First-principles data

When interstitial H diffusion in Ta (P4_2/mnm) (without tunneling correction, along the fastest diffusion direction, weak anisotropy, p(H2) = 1 bar, dilute-solution approximation, compound formation ignored) is calculated with RPBE + harmonic transition-state theory on rescaled r²SCAN geometries and vibrations (remark: the same calculation in r2SCAN missed its lab check on activation energies), the base-10 logarithm of the permeability in atoms per meter per second at 800 °C is 18.4.

When interstitial P diffusion in ZrN (Fm-3m) (ground state P on a N site with the N atom pushed out, 1 bar each of PH3 and H2, dilute limit, no compound formation) is calculated with r²SCAN+rVV10 + harmonic transition-state theory on rescaled r²SCAN geometries and vibrations (remark: not checked against measurements; the small cell strains the saddle, raising its energy), the base-10 logarithm of the permeability in atoms per meter per second at 100 °C is -91.2, the base-10 logarithm of the permeability in atoms per meter per second at 400 °C is -40.1 and the base-10 logarithm of the permeability in atoms per meter per second at 800 °C is -16.3.